{"formula": "CoCr2O4 spinel", "case": "(100) surface", "xc": "RPBE", "O adsorption energy (RPBE) [eV]": 0.49, "DFT-RPBE CO adsorption energy [eV]": -1.43, "difference in adsorption energy (O minus CO) calculated with the RPBE functional [eV]": 1.92}